Computed values

Compound; Space group; Theory; n∞; High-frequency relative permittivity; Refractive index at a wavelength of 589 nm; Optical birefringence (λ → ∞); Optical anisotropy Δn (589 nm); Abbe number (νd)
NbO12P3Zr; No. 161; r²SCAN shifted to the HSE06 gap; 1.73; 3.00; 1.77; 0.013; 0.015; 28
CsHg3Br7; C2/m; r²SCAN+rVV10 shifted to the HSE06 gap; 2.06; 4.26; 2.16; 0.403; 0.474; 13